GGA-PBEsol run on orthorhombic AuRb₃Sn₄ (No. 59), Hg_{Au} defect, 1 of 4 replaced finished: theoretical gap between the highest occupied and lowest unoccupied levels = 0.000 eV
PBEsol+DMFT run on tetragonal Mn₃TaTi₂ (No. 123), (110) facet, 4.2 Å thick film finished: maximum PM-phase persistent d-shell moment = 0.896 μB, max. instantaneous d moment = 2.191 μB, quasiparticle mass renormalization = 1.558